crystal & space group & functional & remark & result \\
\hline
Ca$_3$Ti$_2$O$_7$(110)/Ta$_3$N$_5$(110) heterojunction & - & r²SCAN+rVV10 with HSE06 band edges & - & valence band discontinuity ΔE$_v$ (positive if higher in Ca$_3$Ti$_2$O$_7$) -2.42 eV; conduction band discontinuity ΔE$_c$ (positive if higher in Ca$_3$Ti$_2$O$_7$) -0.622 eV \\
GaAs/Al$_{0.5}$Ga$_{0.5}$As$_{0.3125}$P$_{0.6875}$ heterojunction, pseudomorphic on GaAs(001) & - & HSE06+SOC & - & conduction band discontinuity ΔE$_c$ (positive if higher in Al$_{0.5}$Ga$_{0.5}$As$_{0.3125}$P$_{0.6875}$) 0.0367 eV; valence band discontinuity ΔE$_v$ (positive if higher in GaAs) 0.484 eV; computed bandgap of GaAs 1.30 eV; computed bandgap of Al$_{0.5}$Ga$_{0.5}$As$_{0.3125}$P$_{0.6875}$ 1.83 eV \\
SrAu$_2$O$_4$(100)/ScAlN$_2$(100) [wurtzite (11-20)] stack & - & r²SCAN+rVV10 & - & work of separation (WoS) 2.97 J m⁻²; minimum interfacial distance 1.80 Å; dipole-induced potential shift at the interface -0.237 eV \\
cubic ZnS(110)/Cs$_2$Se$_3$(010) heterojunction & - & r²SCAN+rVV10 with HSE06 band edges & - & valence band discontinuity ΔE$_v$ (positive if higher in ZnS) -2.48 eV; conduction band discontinuity ΔE$_c$ (positive if higher in ZnS) -0.719 eV \\
SrHCl(001)/Ca$_2$ZnN$_2$(001) stack & - & r²SCAN+rVV10 & - & work of separation (WoS) 0.287 J m⁻²; minimum interfacial distance 3.10 Å; dipole-induced potential shift at the interface 0.144 eV \\
Fm-3m Pd(110) on Pnma BiCuS2(100), fit 2 & - & r²SCAN+rVV10 with HSE06 band edges & this method failed a lab check: a barrier's change between two metals on one substrate & Φ$_{Bn}$ 0.591 eV; Φ$_{Bp}$ 0.611 eV \\
GaAs(110)/LuN(100) heterojunction & - & r²SCAN+rVV10 with HSE06 band edges & - & valence band discontinuity ΔE$_v$ (positive if higher in GaAs) -0.815 eV; conduction band discontinuity ΔE$_c$ (positive if higher in GaAs) -0.573 eV \\
La$_{0.5}$Y$_{0.5}$InO$_3$/SrSnO$_3$ heterojunction, pseudomorphic on Sr$_{0.5}$Pb$_{0.5}$SnO$_3$(001) & - & a dielectric-dependent hybrid+SOC & - & valence band discontinuity ΔE$_v$ (positive if higher in La$_{0.5}$Y$_{0.5}$InO$_3$) 0.761 eV; computed bandgap of La$_{0.5}$Y$_{0.5}$InO$_3$ 4.78 eV; computed bandgap of SrSnO$_3$ 4.22 eV \\
Ti6AlGe & P-6m2 & DFT-r2SCAN & - & formation energy per atom -0.36 eV atom⁻¹ \\
RbLaO$_2$(0001)/CuGaS$_2$(101) heterojunction & - & r²SCAN+rVV10 with HSE06 band edges & - & valence band discontinuity ΔE$_v$ (positive if higher in RbLaO$_2$) 1.32 eV; conduction band discontinuity ΔE$_c$ (positive if higher in RbLaO$_2$) 3.88 eV \\
Fm-3m Au(111) on P-4m2 CdZnTe2(100) [zincblende (110)] & - & r²SCAN+rVV10 with HSE06 band edges & this method failed a lab check: a barrier's change between two metals on one substrate & Φ$_{Bn}$ 0.868 eV; Φ$_{Bp}$ 0.661 eV \\
Au(111) deposited on LiTaO$_3$(11$\bar{2}$0) & - & r²SCAN+rVV10 with HSE06 band edges & this method failed a lab check: a barrier's change between two metals on one substrate & Φ$_{Bn}$ 1.65 eV; Φ$_{Bp}$ 3.59 eV \\
Ag/a-ZrO$_2$ & - & r²SCAN with HSE06 band edges & a learned potential made the glass; doubtful & Φ$_{Bp}$ 3.86 eV \\
BeTe(110)/CuGaS$_2$(101) heterojunction & - & r²SCAN+rVV10 with HSE06 band edges & - & valence band discontinuity ΔE$_v$ (positive if higher in BeTe) 0.372 eV; conduction band discontinuity ΔE$_c$ (positive if higher in BeTe) 0.572 eV \\
PtCoO$_2$(0001)/Au(111) stack & - & r²SCAN+rVV10 & - & work of separation (WoS) 3.99 J m⁻²; minimum interfacial distance 2.82 Å; ΔΦ (PtCoO$_2$ relative to Au) -0.285 eV \\
YF$_3$ & P$\bar{3}$c1, No. 165 & DFT-r2SCAN & - & computed energy gap 8.45 eV \\